{"formula": "HfMoS4", "case": "freestanding sheet", "xc": "DFT (PBEsol)", "cell parameter a [Å]": 3.286, "cell parameter along the b axis [Å]": 5.812, "nearest-neighbor distance averaged over all atoms [Å]": 2.437, "thickness t measured between outermost atomic centres [Å]": 3.165, "minimum first-shell distance around S [Å]": 2.409, "maximum first-shell bond length around sulfur [Å]": 2.567}
{"formula": "CrNiCl6", "sg": "R3", "xc": "rev-vdW-DF2", "remark": "not the ground state", "density of states within about 0.2 eV of the Fermi energy [states/eV per atom]": 0.857, "spin polarisation near the Fermi level [%]": -53.73, "maximum site-projected spin moment [μ_B]": 2.698}
{"formula": "LaLuY2O6", "sg": "Pm", "xc": "DFT (r2SCAN)", "cell parameter a [Å]": 5.870, "cell parameter along the b axis [Å]": 3.672, "c [Å]": 6.528, "mass density [g cm⁻³]": 6.936, "nearest-neighbor distance averaged over all atoms [Å]": 2.262, "lattice parameter β (conventional cell) [°]": 90.96}
{"formula": "Mg2CdZnO4", "sg": "P3m1", "case": "P3m1 order with 30% unlike pairs", "xc": "MACE-MPA-0+D3(BJ) (machine-learned potential)", "E_rel (reference: P3m1 ordering, 40% unlike pairs) [meV/atom]": 0.837}
{"formula": "Cs4LiAgV2O8", "sg": "Cm", "case": "under uniaxial strain of +3% in the [100] direction", "xc": "DFT (PBEsol)", "ΔE vs. the undeformed cell [meV/atom]": 1.213, "σ (uniaxial, tension positive) [GPa]": 0.741}
{"formula": "MgZn4S5", "sg": "I-4m2", "xc": "DFT (PBEsol)", "hole effective mass (harmonic mean over directions) [m_e]": 0.401}
{"formula": "Pb2SSe", "sg": "Pmm2", "xc": "PET-OMAD-S (machine-learned potential)", "remark": "doubtful; without LO-TO splitting", "ω_max(Γ) [cm-1]": 89}
{"formula": "BiSc3SeTe5", "sg": "Cm", "xc": "HSE06+D3(BJ)-ATM", "computed lowest direct band-gap energy E_dir [eV]": 1.091}
{"formula": "Sc2In3GaN6", "sg": "Cm", "case": "(001) plane strained biaxially by +2.4%", "xc": "DFT (PBEsol)", "average volume per atom [Å^3/atom]": 12.0}
{"formula": "InGaAl4N6", "sg": "Cm", "case": "(100) biaxial strain, ε∥ = +1.6%, ε⊥ = 0", "xc": "DFT (PBEsol)", "nearest-neighbor distance averaged over all atoms [Å]": 1.932, "minimum first-shell distance around In [Å]": 2.113, "maximum first-shell bond length around indium [Å]": 2.144}
{"formula": "GePH6F", "case": "freestanding sheet", "xc": "PBE0@PBE", "computed lowest direct band-gap energy E_dir [eV]": 6.915}
{"formula": "Cd4S2SeTe", "sg": "Cm", "case": "under uniaxial strain of +3% in the [010] direction", "xc": "SevenNet-0 (machine-learned potential)", "average volume per atom [Å^3/atom]": 29.7}
{"formula": "HfNbP2", "sg": "P-6m2", "case": "+0.75% uniaxial strain along [1-100]", "xc": "MACE-MPA-0 (machine-learned potential)", "ΔE vs. the undeformed cell [meV/atom]": 0.281, "σ (uniaxial, tension positive) [GPa]": 0.715}
{"formula": "Cu2In2Se3S", "sg": "C2", "case": "under uniaxial strain of +1.6% in the [010] direction, other dimensions fixed", "xc": "DFT (PBE)", "ΔE vs. the undeformed cell [meV/atom]": 0.770}
{"formula": "Cd2MgS2Se", "sg": "P3m1", "xc": "PET-OMAD-S (machine-learned potential)", "average volume per atom [Å^3/atom]": 25.1}
{"formula": "FeB-type TiSi", "sg": "Pnma", "case": "under uniaxial strain of +2.4% in the [001] direction", "xc": "vdW-DF-C09", "density of states within about 0.2 eV of the Fermi energy [states/eV per atom]": 0.322}